formula; space group; method; result
Ag5Br7; P-1; r2SCAN+rVV10; "⟨q_Bader⟩(Ag) 0.59 e; ⟨q_Bader⟩(Br) -0.42 e"
GeAsS; Pnna, no. 52; r2SCAN+rVV10; "elastic constant C44 9.6 GPa; elastic constant C55 11.5 GPa; elastic constant C66 50.3 GPa"